transition-state theory on r²SCAN+rVV10 run on phosphosilicate glass with one P to eight Si (modelled as Si32P4O74), reaction P=O + HF → P(F)-OH of one molecule with one P=O bond, at one 1.45 Å bond picked for a low product, with the attacked P bonded to 4 O, and the double bond's O to 1 P (remark: not checked against measurements; the glass is a bond-switching model; may be several orders of magnitude too high; no tunnelling or back reaction) finished: log10(k/s⁻¹) at 25 °C, with the molecule already next to the bond = -4.2, log10 of the reaction rate per bond in s⁻¹ at 25 °C, in equilibrium with the gas at 1 bar = -4.2
BEEF-vdW + harmonic transition-state theory on rescaled rev-vdW-DF2 geometries and vibrations run on N penetration into NiSi(111) (Ni/Si termination), axes b < a < c, the most weakly bound atom of an adsorbed layer of 5.2 N atoms/nm² (4 per cell), with the others left on the surface, from its most stable site on the surface to that up to 2.15 Å deep (remark: not checked against measurements; the layer reconstructs the surface, and other reconstructions may be lower) finished: log10 of the rate coefficient in 1/s at 200 °C = -8.4, log10 of the rate coefficient in 1/s at 300 °C = -4.7, log10 of the rate coefficient in 1/s at 400 °C = -2.0
transition-state theory on r²SCAN+rVV10 run on Si30C10O55H30 supercell representing OSG (SiCOH) with 1 terminal methyl per 3 Si, reaction Si-O + HF → Si-F + H-O of one molecule with one Si-O bond, at one 1.63 Å bond picked for a low transition state, with the attacked Si bonded to 4 O, and the leaving O to 2 Si at an angle of 127° to the bond (remark: not checked against measurements; the glass is a bond-switching model; may be several orders of magnitude too high; no tunnelling or back reaction) finished: log10(k/s⁻¹) at 25 °C, with the molecule already next to the bond = -6.0, log10 of the reaction rate per bond in s⁻¹ at 25 °C, in equilibrium with the gas at 1 bar = -6.0
transition-state theory on r²SCAN-D4//PBE0-D3(BJ) with Lindemann falloff run on gas-phase reaction Al(CH2CHCH2)I2 → AlHI2 + CH2CCH2 (remark: the same calculation in ωB97M-V missed its lab check on main-group rates; the saddle lies below the separated products) finished: log10(k/s⁻¹) at 300 °C and 100 Pa N2 = -2.9
RPBE + harmonic transition-state theory on rescaled rev-vdW-DF2 geometries and vibrations run on subsurface C migration toward the (110) surface of W, 1.8 C atoms/nm², from its most stable site 2.15 to 4.3 Å deep to that up to 2.15 Å deep finished: log10 of the rate coefficient in 1/s at 200 °C = -4.8, log10 of the rate coefficient in 1/s at 300 °C = -1.7, log10 of the rate coefficient in 1/s at 400 °C = 0.5
transition-state theory on ωB97M(2)//PBE0-D3(BJ) with Lindemann falloff run on the gas-phase reaction Al(CH2CHCH2)(CH3)2 → Al(CH2CHCH)(CH3) + CH4 (remark: the same calculation in ωB97M-V missed its lab check on main-group rates) finished: log10(k/s⁻¹) at 300 °C and 100 Pa N2 = -6.5
transition-state theory on ωB97M-V//PBE0-D3(BJ) with Lindemann falloff run on gas-phase reaction Al(dmap)Cl2 → Al(CH3N(CH2)CH3)Cl2 + CH3CHO, dmap: 1-dimethylamino-2-propoxide (remark: this method missed its lab check on main-group rates; the saddle lies below the separated products) finished: log10(k/s⁻¹) at 300 °C and 100 Pa N2 = -9.7
transition-state theory on CCSD(T)//PBE0-D3(BJ) with Lindemann falloff run on gas-phase reaction Ti(N(CH3)2)4 → TiH(N(CH3)2)3 + CH3NCH2 (remark: the same calculation in ωB97M-V missed its lab check on main-group rates) finished: log10(k/s⁻¹) at 300 °C and 100 Pa N2 = -5.0
transition-state theory on ωB97M(2)//PBE0-D3(BJ) with Lindemann falloff run on gas-phase reaction Al(C2H5)Br2 → AlHBr2 + C2H4 (remark: the same calculation in ωB97M-V missed its lab check on main-group rates) finished: log10(k/s⁻¹) at 300 °C and 100 Pa N2 = -2.1
transition-state theory on r²SCAN+rVV10 run on non-crystalline sp² BN, reaction B-N + NH3 → B-NH2 + H-N of one molecule with one B-N bond, at one 1.51 Å bond picked for a low transition state and for a low product, with the attacked B bonded to 3 N, and the leaving N to 3 B at angles of 105° and 135° to the bond (remark: not checked against measurements; the glass is a bond-switching model; may be several orders of magnitude too high; the highest of 2 saddles; the molecule is no longer intact at the start; no tunnelling or back reaction) finished: log10(k/s⁻¹) at 25 °C, with the molecule already next to the bond = 4.2
transition-state theory on r²SCAN+rVV10 run on amorphous hydrogenated silicon with 10 at.% hydrogen content (simulated as H12Si108), reaction Si-H + H2 → Si-H + H2 of one molecule with one Si-H bond, at one 1.49 Å bond picked as typical, with the attacked Si bonded to 1 H and 3 Si, and the leaving H to 1 Si (remark: not checked against measurements; a learned potential made the glass; other bonds change too; may be several orders of magnitude too high; no tunnelling or back reaction) finished: log10(k/s⁻¹) at 25 °C, with the molecule already next to the bond = -25.2
RPBE + harmonic transition-state theory on rescaled rev-vdW-DF2 geometries and vibrations run on penetration of atomic chlorine into the aluminum-terminated (100) surface of RuAl, 1.4 Cl atoms/nm², from its most stable site up to 2.15 Å deep to that 2.15 to 4.3 Å deep (remark: not checked against measurements; a host atom moved far off its site; the saddle leads to a state with a displaced host atom) finished: log10 of the rate coefficient in 1/s at 200 °C = -0.8, log10 of the rate coefficient in 1/s at 300 °C = 1.5, log10 of the rate coefficient in 1/s at 400 °C = 3.2